Computed values

wurtzite-derived BeSiN2 (pressure: 2.5 GPa) was studied in HSE06+BSE, where its index of refraction n at a wavelength of 589 nm accounting for electron-hole attraction equals 2.155.

Within vdW-DF-cx, HfZrTiSe6 (space group P312, #149) (pressure: 0.5 GPa) is found to have a V/N of 22.9 Å^3/atom.

Within SevenNet-l3i5+D3(BJ) (machine-learned potential), InNbO4 (space group P2/c, #13) is found to have a formation energy per atom of -2.21 eV per atom.

Within DFT (r2SCAN), V4NiPd (space group Cmmm, #65) is found to have an a of 3.967 Å, a b lattice parameter of 12.07 Å, a unit-cell parameter c of 3.238 Å, a calculated density of 7.901 g/cm^3, an avg. NN distance rNN of 2.561 Å and a minimum first-shell distance around V of 2.561 Å.

NbRuRhGa (space group F-43m) was studied in PET-OMat-S (machine-learned potential), where its formation energy per atom equals -0.44 eV per atom.

ordered In0.5Al0.5S (space group Cc, #9) was studied in DFT-LDA, where its electron effective mass m* equals 0.31 m0.

Ba2LuVO6 (space group Fm-3m, #225) was studied in DFT-LDA, where its V/N equals 13.2 Å^3/atom.

Within DFT (PBEsol), Sr2AgSb (space group R-3m, #166) is found to have a V/N of 29.8 Å^3/atom.